Relaxed structures from a DFT study of interstitial O near the interface of amorphous HfO2 on monolayer MoS2

They can include metastable forms and reference structures, such as a clean host or a free molecule. Learned potentials proposed many of the starting structures, and made any amorphous part.

A periodic cell (H8Hf46Mo16O97S32, charge +2), relaxed in r2SCAN+rVV10:
199
Lattice="12.6898 0 0 0 10.9897 0 0 0 19.6023" pbc="T T T"
S 7.654 1.325 1.521
S 6.064 4.069 1.531
S 9.264 4.057 1.526
S 12.445 4.053 1.544
S 1.339 6.802 1.546
S 7.655 6.813 1.517
S 10.854 6.804 1.51
S 9.271 9.59 1.529
S 12.443 9.563 1.536
S 1.32 1.306 1.563
S 4.481 1.322 1.559
S 10.857 1.32 1.555
S 2.908 4.055 1.583
S 4.473 6.822 1.571
S 2.919 9.568 1.556
S 6.069 9.572 1.566
Mo 2.9 0.403 3.122
Mo 6.077 0.411 3.104
Mo 9.246 0.418 3.082
Mo 12.431 0.386 3.108
Mo 1.323 3.135 3.127
Mo 4.501 3.148 3.117
Mo 7.664 3.16 3.07
Mo 10.845 3.158 3.096
Mo 2.912 5.892 3.124
Mo 6.081 5.902 3.086
Mo 9.251 5.901 3.059
Mo 12.431 5.892 3.086
Mo 1.328 8.635 3.093
Mo 4.495 8.647 3.12
Mo 7.667 8.647 3.072
Mo 10.858 8.638 3.062
S 7.665 1.338 4.641
S 10.819 1.32 4.647
S 6.102 4.077 4.643
S 9.247 4.083 4.631
S 7.678 6.821 4.625
S 10.825 6.807 4.609
S 9.263 9.545 4.594
S 12.43 9.531 4.631
S 1.304 1.298 4.67
S 4.498 1.317 4.67
S 2.921 4.058 4.68
S 12.419 4.079 4.653
S 1.319 6.807 4.658
S 4.515 6.809 4.662
S 2.904 9.549 4.666
S 6.101 9.562 4.66
H 9.066 10.115 6.714
H 11.166 7.446 7.086
O 2.481 2.039 7.175
H 9.051 3.405 7.165
O 11.881 10.671 7.246
O 12.063 2.582 7.292
H 6.304 5.422 7.435
O 12.089 7.526 7.357
O 9.147 10.822 7.364
O 6.717 6.3 7.535
Hf 10.725 1.21 7.593
O 1.587 4.781 7.572
O 3.633 6.644 7.582
O 5.332 3.891 7.771
O 4.303 9.819 7.795
O 8.968 2.799 7.922
O 1.895 9.802 7.938
O 5.174 1.102 8.241
Hf 3.596 4.752 8.24
Hf 3.096 0.536 8.303
Hf 1.036 2.87 8.304
O 11.011 4.99 8.326
Hf 12.647 9.303 8.392
Hf 0.096 5.834 8.543
O 7.572 8.993 8.465
Hf 3.244 8.243 8.6
Hf 6.589 2.592 8.652
Hf 5.978 10.222 8.832
O 1.285 7.531 9.019
Hf 7.206 7.067 9.238
O 7.507 0.684 9.264
O 1.025 1.131 9.267
O 9.107 6.434 9.417
O 10.699 8.853 9.4
Hf 9.099 10.074 9.424
O 10.489 0.717 9.487
O 2.973 3.205 9.533
O 5.293 8.104 9.538
O 7.49 4.375 9.552
Hf 9.615 4.401 9.605
O 0.587 4.27 9.87
O 3.692 5.568 10.12
O 3.156 0.211 10.307
O 0.435 9.723 10.343
O 12.19 6.558 10.426
O 5.95 2.538 10.521
O 11.124 3.183 10.585
O 3.046 8.314 10.729
O 8.439 8.552 10.849
O 5.784 10.584 10.764
Hf 10.209 7.358 10.927
O 8.558 2.646 11.07
O 6.49 6.224 11.057
Hf 0.88 7.949 11.145
Hf 1.153 0.543 11.165
Hf 4.614 6.996 11.256
O 8.889 10.934 11.346
Hf 7.098 1.063 11.436
Hf 10.31 1.574 11.369
Hf 2.925 4.008 11.397
O 10.261 5.342 11.365
Hf 6.839 4.169 11.535
Hf 12.205 4.687 11.612
Hf 4.039 10.216 11.844
O 1.516 5.455 11.932
O 1.746 2.344 12.062
O 11.646 8.291 12.117
O 4.865 4.25 12.25
O 12.055 0.753 12.251
O 5.227 8.614 12.45
O 2.077 10.291 12.469
Hf 8.284 9.309 12.773
O 4.56 0.645 13.045
O 8.2 4.682 13.014
O 9.3 7.404 12.974
O 1.5 7.927 13.011
O 6.847 2.443 13.069
O 3.755 6.57 13.097
O 7.141 10.885 13.196
O 9.817 1.663 13.376
O 12.273 3.593 13.374
O 12.181 6.152 13.537
O 9.966 9.824 13.613
O 2.77 4.045 13.66
Hf 1.828 6.119 13.948
Hf 11.121 7.926 14.03
Hf 1.307 2.633 14.114
O 6.014 5.954 14.149
Hf 11.212 0.336 14.174
Hf 8.518 3.027 14.274
Hf 8.035 6.29 14.344
Hf 5.037 7.764 14.3
O 7.174 8.315 14.348
Hf 4.639 4.474 14.389
Hf 1.648 9.514 14.352
Hf 5.909 0.92 14.453
O 1.718 0.623 14.642
O 12.28 9.569 14.597
O 3.623 9.195 14.783
O 4.802 2.544 15.134
Hf 11.556 4.856 15.082
O 9.951 6.188 15.109
O 0.92 4.661 15.293
O 12.455 1.786 15.404
O 3.466 5.861 15.434
O 1.486 7.582 15.353
O 10.2 3.309 15.454
O 7.791 4.522 15.501
O 7.568 1.783 15.582
O 5.796 10.361 15.72
O 10.387 0.463 15.981
O 9.498 8.85 16.034
O 2.265 2.695 16.122
O 11.902 6.93 16.105
O 5.27 7.84 16.323
O 7.81 6.905 16.431
O 1.681 9.768 16.525
O 5.276 4.536 16.613
Hf 7.163 8.921 16.572
Hf 1.381 0.839 16.734
Hf 3.965 9.588 16.807
Hf 11.196 2.277 17.001
Hf 4.243 2.618 17.095
O 11.783 4.322 17.107
Hf 10.05 7.172 17.051
Hf 0.782 7.89 17.143
O 3.4 0.618 17.248
Hf 1.195 4.133 17.257
Hf 7.173 5.109 17.314
Hf 3.8 6.121 17.398
O 8.016 10.609 17.432
Hf 10.059 10.21 17.515
O 12.142 0.068 17.634
Hf 7.704 1.648 17.567
O 1.509 6.095 17.768
O 3.076 8.023 17.763
O 0.432 2.362 17.934
O 11.417 8.547 17.914
O 5.77 1.739 17.974
O 3.19 4.169 18.038
O 5.682 9.374 18.149
O 9.783 1.393 18.2
O 7.856 3.519 18.196
O 9.159 5.723 18.234
O 8.744 8.427 18.315
O 5.658 6.205 18.488
O 0.485 10.76 18.501
H 9.544 4.915 18.591
H 5.94 10.178 18.618
H 5.825 7.098 18.824
H 8.534 8.093 19.193

A periodic cell (H8Hf46Mo16O97S32, charge +2), relaxed in r2SCAN+rVV10:
199
Lattice="12.6898 0 0 0 10.9897 0 0 0 19.6023" pbc="T T T"
S 7.814 1.159 1.531
S 9.433 3.907 1.52
S 12.641 3.907 1.547
S 7.817 6.663 1.546
S 11.036 6.652 1.524
S 1.511 1.147 1.578
S 11.042 1.148 1.556
S 4.65 1.161 1.595
S 3.092 3.906 1.611
S 6.222 3.92 1.558
S 1.53 6.654 1.585
S 4.643 6.67 1.625
S 3.1 9.404 1.604
S 6.241 9.4 1.601
S 9.447 9.406 1.566
S 12.649 9.376 1.571
Mo 6.251 0.249 3.131
Mo 12.602 0.229 3.116
Mo 9.424 0.256 3.082
Mo 1.502 2.979 3.143
Mo 7.836 3.002 3.071
Mo 11.026 3.003 3.079
Mo 6.257 5.744 3.126
Mo 9.426 5.743 3.067
Mo 12.61 5.736 3.104
Mo 1.514 8.473 3.149
Mo 7.844 8.486 3.115
Mo 11.041 8.474 3.093
Mo 3.078 0.243 3.162
Mo 4.673 2.991 3.153
Mo 3.088 5.734 3.17
Mo 4.672 8.488 3.174
S 7.848 1.186 4.643
S 10.987 1.178 4.64
S 9.43 3.919 4.623
S 10.999 6.638 4.628
S 9.45 9.397 4.626
S 1.466 1.145 4.684
S 4.676 1.159 4.706
S 3.088 3.896 4.717
S 6.29 3.908 4.67
S 12.588 3.915 4.654
S 1.485 6.641 4.7
S 4.694 6.644 4.714
S 7.866 6.652 4.654
S 3.082 9.395 4.72
S 6.284 9.409 4.705
S 12.603 9.387 4.665
H 9.032 10.118 6.7
H 11.126 7.483 7.087
O 2.42 2.074 7.183
H 8.991 3.438 7.15
O 11.845 10.697 7.247
O 12.005 2.617 7.306
O 9.103 10.832 7.343
H 6.252 5.483 7.407
O 12.045 7.561 7.371
O 6.658 6.362 7.518
Hf 10.677 1.23 7.561
O 1.533 4.814 7.569
O 3.576 6.692 7.565
O 5.277 3.939 7.751
O 4.254 9.859 7.802
O 8.9 2.845 7.916
O 1.851 9.837 7.949
O 5.12 1.148 8.238
Hf 3.543 4.799 8.22
Hf 3.046 0.574 8.304
Hf 0.982 2.906 8.307
O 10.973 5.023 8.336
Hf 12.604 9.337 8.401
Hf 0.051 5.874 8.544
O 7.515 9.029 8.464
Hf 6.534 2.644 8.631
Hf 3.199 8.278 8.607
Hf 5.93 10.266 8.827
O 1.241 7.564 9.032
O 7.454 0.728 9.243
Hf 7.151 7.099 9.233
O 0.97 1.172 9.276
O 9.06 6.479 9.41
O 10.65 8.896 9.405
Hf 9.046 10.11 9.408
O 10.432 0.758 9.458
O 2.935 3.252 9.524
O 7.42 4.451 9.534
O 5.237 8.139 9.546
Hf 9.554 4.445 9.598
O 0.572 4.317 9.895
O 3.626 5.632 10.1
O 3.098 0.255 10.308
O 12.127 6.599 10.421
O 0.389 9.755 10.354
O 5.897 2.592 10.501
O 11.084 3.238 10.571
O 2.995 8.36 10.745
O 8.383 8.594 10.84
O 5.733 10.634 10.761
Hf 10.154 7.403 10.929
O 8.509 2.71 11.019
O 6.439 6.281 11.065
Hf 1.093 0.58 11.168
Hf 0.827 7.974 11.155
Hf 10.258 1.627 11.331
Hf 4.559 7.032 11.268
O 8.831 10.985 11.322
Hf 7.049 1.119 11.411
Hf 2.842 4.074 11.367
O 10.2 5.384 11.368
Hf 6.774 4.225 11.516
Hf 12.145 4.74 11.606
Hf 3.98 10.258 11.833
O 1.454 5.548 11.926
O 1.693 2.391 12.059
O 11.591 8.327 12.124
O 11.991 0.812 12.232
O 4.796 4.335 12.226
O 5.175 8.665 12.457
O 2.024 10.346 12.49
Hf 8.213 9.36 12.751
O 4.491 0.686 13.041
O 6.79 2.503 13.036
O 8.126 4.746 13.005
O 9.236 7.456 12.974
O 1.447 7.99 13.022
O 3.698 6.632 13.12
O 7.089 10.949 13.18
O 9.746 1.745 13.323
O 12.232 3.649 13.372
O 2.703 4.111 13.638
O 12.133 6.213 13.551
O 9.906 9.87 13.567
Hf 1.764 6.173 13.952
Hf 11.045 8 14.044
Hf 11.111 0.4 14.149
Hf 1.257 2.691 14.095
O 5.955 6.025 14.165
Hf 8.457 3.092 14.252
Hf 7.982 6.351 14.345
Hf 4.98 7.834 14.309
Hf 5.848 0.977 14.431
Hf 4.574 4.542 14.373
O 7.126 8.383 14.355
Hf 1.582 9.56 14.362
O 12.218 9.649 14.6
O 1.705 0.669 14.655
O 3.548 9.242 14.83
O 4.746 2.61 15.107
Hf 11.511 4.914 15.079
O 9.901 6.242 15.107
O 0.871 4.701 15.298
O 12.398 1.776 15.386
O 10.153 3.376 15.416
O 3.402 5.9 15.446
O 1.434 7.644 15.354
O 7.749 4.591 15.499
O 7.485 1.868 15.555
O 5.735 10.418 15.703
O 10.178 0.591 15.875
O 9.558 8.883 15.989
O 2.223 2.747 16.091
O 11.869 6.937 16.113
O 5.238 7.914 16.328
O 7.78 6.987 16.442
O 5.224 4.587 16.612
Hf 7.106 8.989 16.554
O 1.586 9.827 16.64
Hf 1.357 0.882 16.676
Hf 3.922 9.627 16.836
Hf 11.119 2.317 16.958
Hf 10.022 7.215 17.047
Hf 4.208 2.661 17.079
O 11.746 4.327 17.105
O 3.344 0.669 17.241
Hf 0.775 7.891 17.164
Hf 1.15 4.139 17.259
Hf 7.128 5.176 17.312
Hf 3.748 6.121 17.411
O 7.968 10.674 17.384
O 12.03 0.165 17.538
Hf 7.649 1.721 17.534
Hf 10.014 10.327 17.463
O 1.493 6.091 17.776
O 3.037 8.04 17.762
O 0.413 2.337 17.915
O 11.503 8.51 17.874
O 5.715 1.769 17.962
O 3.145 4.174 18.044
O 9.698 1.502 18.149
O 7.76 3.581 18.202
O 9.115 5.765 18.215
O 5.646 9.451 18.153
O 8.8 8.534 18.292
O 5.614 6.254 18.478
H 9.489 4.974 18.62
H 5.895 10.26 18.62
H 5.769 7.136 18.844
O 11.751 10.69 18.809
H 8.615 8.288 19.204

A periodic cell (H8Hf46Mo16O97S32, charge +2), relaxed in r2SCAN+rVV10:
199
Lattice="12.6898 0 0 0 10.9897 0 0 0 19.6023" pbc="T T T"
S 7.632 1.272 1.55
S 6.046 4.019 1.548
S 9.244 4.008 1.541
S 7.637 6.777 1.532
S 10.833 6.763 1.521
S 12.433 9.524 1.539
S 1.316 1.256 1.598
S 4.459 1.27 1.587
S 10.822 1.271 1.587
S 2.89 4.007 1.592
S 12.429 3.991 1.563
S 1.325 6.763 1.56
S 4.459 6.78 1.583
S 2.905 9.527 1.583
S 6.049 9.524 1.59
S 9.238 9.542 1.573
Mo 12.408 0.345 3.128
Mo 6.055 0.362 3.134
Mo 9.22 0.371 3.118
Mo 1.3 3.09 3.145
Mo 4.48 3.105 3.136
Mo 7.645 3.112 3.09
Mo 10.831 3.115 3.113
Mo 2.898 5.844 3.133
Mo 12.412 5.847 3.091
Mo 6.065 5.855 3.101
Mo 9.229 5.856 3.07
Mo 1.311 8.589 3.112
Mo 4.477 8.599 3.143
Mo 7.643 8.597 3.105
Mo 10.844 8.592 3.077
Mo 2.887 0.355 3.161
S 9.229 4.043 4.643
S 7.661 6.766 4.643
S 10.809 6.76 4.619
S 9.248 9.49 4.62
S 12.411 9.489 4.643
S 1.281 1.257 4.695
S 4.481 1.278 4.701
S 7.641 1.296 4.671
S 10.8 1.282 4.668
S 2.9 4.018 4.692
S 6.083 4.032 4.658
S 12.402 4.041 4.671
S 1.299 6.757 4.666
S 4.496 6.756 4.677
S 2.885 9.493 4.691
S 6.078 9.512 4.691
H 9.029 10.127 6.702
H 11.165 7.471 7.084
O 2.467 2.075 7.179
H 9.033 3.438 7.153
O 11.878 10.698 7.229
O 12.048 2.606 7.294
O 9.134 10.835 7.348
H 6.279 5.462 7.421
O 12.089 7.554 7.353
O 6.695 6.338 7.519
Hf 10.709 1.23 7.56
O 1.578 4.807 7.579
O 3.62 6.669 7.599
O 5.312 3.923 7.765
O 4.294 9.848 7.789
O 8.951 2.837 7.913
O 1.888 9.833 7.933
O 5.157 1.137 8.236
Hf 3.087 0.568 8.299
Hf 1.017 2.898 8.31
Hf 3.581 4.774 8.257
O 11.005 5.028 8.318
Hf 12.641 9.335 8.385
Hf 0.09 5.865 8.548
O 7.557 9.016 8.46
Hf 6.578 2.631 8.642
Hf 3.238 8.275 8.604
Hf 5.968 10.252 8.824
O 1.277 7.567 9.026
O 7.487 0.716 9.239
Hf 7.194 7.081 9.233
O 1.018 1.158 9.267
O 9.105 6.472 9.402
O 10.692 8.88 9.389
Hf 9.086 10.096 9.405
O 10.474 0.737 9.452
O 7.47 4.439 9.535
O 5.285 8.13 9.541
O 2.961 3.229 9.55
Hf 9.601 4.441 9.592
O 0.569 4.296 9.871
O 3.689 5.587 10.14
O 3.146 0.228 10.302
O 0.425 9.756 10.335
O 12.196 6.581 10.435
O 5.936 2.584 10.506
O 11.114 3.224 10.566
O 3.044 8.341 10.733
O 8.435 8.578 10.841
O 5.77 10.613 10.758
Hf 10.207 7.391 10.917
O 8.543 2.693 11.012
O 6.488 6.263 11.064
Hf 0.872 7.991 11.146
Hf 1.15 0.571 11.163
Hf 10.291 1.611 11.318
Hf 4.612 7.021 11.264
O 8.858 10.975 11.312
Hf 7.082 1.104 11.413
Hf 2.947 4.021 11.424
O 10.257 5.379 11.362
Hf 6.845 4.207 11.536
Hf 12.198 4.705 11.613
Hf 4.023 10.231 11.835
O 1.507 5.443 11.957
O 1.768 2.351 12.079
O 11.64 8.311 12.104
O 12.04 0.81 12.196
O 4.884 4.281 12.264
O 5.221 8.642 12.474
O 2.053 10.29 12.469
Hf 8.259 9.346 12.752
O 4.521 0.667 13.037
O 6.848 2.476 13.04
O 8.205 4.72 13.019
O 9.286 7.441 12.98
O 1.519 7.925 13.007
O 3.764 6.579 13.104
O 7.118 10.917 13.17
O 9.818 1.751 13.309
O 12.308 3.628 13.381
O 9.958 9.891 13.51
O 2.797 4.055 13.677
O 12.205 6.204 13.668
Hf 1.806 6.121 13.956
Hf 11.063 7.999 14.024
Hf 11.2 0.404 14.115
Hf 1.324 2.656 14.124
O 6.047 5.994 14.164
Hf 8.526 3.058 14.265
Hf 5.023 7.771 14.31
Hf 1.61 9.49 14.348
Hf 5.886 0.929 14.432
Hf 4.663 4.508 14.416
Hf 8.08 6.328 14.38
O 7.193 8.357 14.391
O 12.266 9.646 14.534
O 1.723 0.595 14.643
O 3.552 9.119 14.825
O 4.782 2.549 15.135
O 10.044 6.231 15.135
Hf 11.596 4.825 15.177
O 0.981 4.641 15.302
O 12.464 1.808 15.387
O 3.471 5.898 15.444
O 1.311 7.575 15.36
O 7.515 1.829 15.536
O 10.184 3.34 15.481
O 7.85 4.579 15.497
O 5.702 10.338 15.659
O 10.197 0.565 15.805
O 9.962 8.747 15.859
O 2.244 2.641 16.154
O 5.247 7.811 16.357
O 7.886 6.968 16.475
O 5.34 4.566 16.575
O 12.019 6.473 16.564
Hf 7.087 8.914 16.553
O 1.646 9.736 16.602
Hf 1.307 0.746 16.661
Hf 3.924 9.581 16.82
Hf 11.102 2.128 17.023
Hf 4.246 2.523 17.095
Hf 10.196 7.149 17.101
O 8.092 10.536 17.11
O 11.967 3.994 17.155
Hf 0.854 7.793 17.232
O 3.362 0.576 17.258
Hf 1.293 4.142 17.257
Hf 7.243 5.096 17.317
Hf 10.26 10.209 17.34
O 12.1 0.265 17.421
Hf 3.891 6.098 17.41
Hf 7.707 1.555 17.499
O 1.715 6.011 17.835
O 3.08 8.005 17.789
O 11.647 8.566 17.878
O 5.783 1.616 17.961
O 3.314 4.096 18.025
O 7.888 3.443 18.1
O 5.673 9.458 18.131
O 9.692 1.234 18.204
O 9.214 5.688 18.23
O 0.929 2.262 18.288
O 9.006 8.552 18.259
O 5.739 6.154 18.52
H 5.867 10.318 18.533
H 9.591 4.9 18.638
O 12.361 2.126 18.913
H 5.926 6.991 18.965
H 8.905 8.401 19.204

A periodic cell (H8Hf46Mo16O97S32, charge +2), relaxed in r2SCAN+rVV10:
199
Lattice="12.6898 0 0 0 10.9897 0 0 0 19.6023" pbc="T T T"
O 0.533 9.173 0.116
S 1.851 1.029 1.524
S 8.12 1.035 1.497
S 11.347 1.032 1.464
S 0.276 3.791 1.493
S 9.734 3.79 1.462
S 8.117 6.54 1.538
S 11.353 6.523 1.467
S 9.754 9.276 1.505
S 4.973 1.036 1.584
S 3.429 3.789 1.593
S 6.532 3.806 1.556
S 1.871 6.527 1.567
S 0.335 9.237 1.587
S 3.437 9.265 1.597
S 6.554 9.268 1.584
S 4.972 6.542 1.654
Mo 9.746 0.133 3.024
Mo 8.157 2.881 3.037
Mo 11.337 2.88 3.008
Mo 9.749 5.62 3.024
Mo 11.337 8.339 3.033
Mo 0.234 0.143 3.051
Mo 3.399 0.114 3.141
Mo 6.575 0.12 3.11
Mo 1.824 2.853 3.097
Mo 4.993 2.866 3.146
Mo 0.239 5.612 3.06
Mo 6.579 5.618 3.139
Mo 1.872 8.327 3.148
Mo 8.17 8.367 3.093
Mo 3.405 5.604 3.171
Mo 4.998 8.364 3.182
S 1.782 1.033 4.638
S 8.187 1.067 4.596
S 11.301 1.072 4.569
S 0.206 3.778 4.597
S 9.764 3.793 4.574
S 8.208 6.534 4.643
S 11.324 6.513 4.579
S 0.217 9.282 4.585
S 9.781 9.294 4.592
S 5 1.027 4.687
S 3.389 3.754 4.699
S 6.618 3.771 4.667
S 1.786 6.495 4.69
S 5.007 6.516 4.725
S 3.41 9.279 4.719
S 6.623 9.289 4.692
H 9.018 10.099 6.697
O 2.31 2.098 7.172
H 8.935 3.487 7.154
H 11.014 7.516 7.151
O 11.778 10.71 7.229
O 11.922 2.648 7.296
O 9.039 10.843 7.307
H 6.186 5.543 7.393
O 11.949 7.591 7.378
O 6.6 6.42 7.491
O 3.496 6.742 7.522
Hf 10.609 1.245 7.559
O 1.444 4.851 7.57
O 5.188 3.99 7.716
O 4.161 9.891 7.81
O 8.826 2.88 7.904
O 1.768 9.86 7.952
O 5.01 1.194 8.232
Hf 3.457 4.853 8.21
Hf 2.945 0.597 8.314
Hf 0.892 2.943 8.323
O 10.893 5.055 8.347
Hf 12.526 9.363 8.424
O 7.411 9.08 8.455
Hf 6.436 2.694 8.624
Hf 12.655 5.913 8.561
Hf 3.125 8.296 8.628
Hf 5.83 10.317 8.836
O 1.158 7.597 9.037
O 7.356 0.781 9.206
Hf 7.052 7.15 9.234
O 0.883 1.207 9.282
O 10.355 0.791 9.44
O 8.966 6.524 9.4
O 10.551 8.944 9.392
Hf 8.943 10.154 9.399
O 2.848 3.299 9.502
O 7.315 4.506 9.518
Hf 9.449 4.49 9.609
O 5.136 8.167 9.554
O 0.517 4.359 9.929
O 3.498 5.706 10.069
O 3.008 0.272 10.308
O 12.025 6.646 10.415
O 0.309 9.78 10.368
O 5.791 2.651 10.486
O 10.997 3.293 10.561
O 2.904 8.379 10.776
O 8.285 8.651 10.823
O 5.644 10.686 10.765
Hf 10.054 7.456 10.925
O 8.419 2.772 10.979
O 6.353 6.337 11.06
Hf 1.009 0.614 11.191
Hf 0.744 7.993 11.188
O 8.72 0.061 11.291
Hf 10.163 1.678 11.313
Hf 4.457 7.031 11.316
Hf 6.948 1.187 11.407
Hf 2.686 4.141 11.357
O 10.098 5.437 11.375
Hf 6.661 4.285 11.519
Hf 12.037 4.79 11.627
Hf 3.882 10.28 11.843
O 1.333 5.65 11.937
O 1.605 2.438 12.054
O 11.486 8.357 12.116
O 11.894 0.867 12.204
O 4.67 4.469 12.185
O 5.097 8.7 12.452
O 1.933 10.385 12.51
Hf 8.104 9.429 12.742
O 4.389 0.728 13.028
O 6.682 2.581 13.001
O 8.019 4.814 12.998
O 9.118 7.524 12.962
O 1.332 8.042 13.064
O 6.995 0.037 13.172
O 3.587 6.704 13.172
O 9.661 1.827 13.288
O 12.156 3.729 13.362
O 9.807 9.967 13.498
O 2.591 4.185 13.623
O 12.045 6.298 13.667
Hf 1.615 6.231 14.01
Hf 10.898 8.08 14.037
Hf 11.037 0.483 14.134
Hf 1.161 2.747 14.124
Hf 8.382 3.16 14.245
O 5.855 6.094 14.173
Hf 4.888 7.912 14.326
Hf 5.734 1.033 14.426
Hf 4.453 4.626 14.39
Hf 7.893 6.42 14.356
O 7.036 8.458 14.367
Hf 1.449 9.591 14.408
O 12.083 9.711 14.58
O 1.529 0.69 14.665
O 3.413 9.255 14.838
O 4.62 2.665 15.089
O 9.836 6.332 15.108
Hf 11.408 4.947 15.186
O 12.281 1.916 15.331
O 0.773 4.713 15.331
O 10.031 3.427 15.449
O 1.217 7.679 15.432
O 7.37 1.942 15.506
O 7.665 4.663 15.486
O 3.256 5.934 15.481
O 5.578 10.46 15.67
O 10.02 0.697 15.809
O 9.607 8.895 15.875
O 2.105 2.754 16.103
O 11.799 6.737 16.428
O 7.681 7.05 16.441
O 5.123 7.963 16.351
O 5.125 4.637 16.595
Hf 6.974 9.047 16.56
Hf 1.147 0.874 16.717
O 1.492 9.833 16.656
Hf 3.771 9.664 16.85
Hf 11.067 2.25 17.026
Hf 4.083 2.641 17.066
Hf 9.944 7.275 17.072
O 11.672 4.246 17.173
O 7.911 10.714 17.204
O 3.206 0.69 17.28
Hf 1.062 4.147 17.298
Hf 7.03 5.215 17.293
Hf 0.639 7.92 17.298
O 11.899 0.281 17.362
Hf 3.634 6.142 17.433
Hf 10.051 10.336 17.351
Hf 7.591 1.733 17.472
O 2.94 8.063 17.798
O 5.65 1.763 17.909
O 1.437 6.096 17.861
O 11.311 8.661 17.88
O 0.386 2.353 18.014
O 3.08 4.163 18.065
O 9.598 1.454 18.202
O 7.681 3.605 18.155
O 9.019 5.805 18.22
O 8.657 8.633 18.24
O 5.526 9.574 18.159
H 9.406 4.984 18.547
O 5.525 6.298 18.483
H 5.741 10.445 18.526
H 5.677 7.203 18.788
H 8.481 8.417 19.16
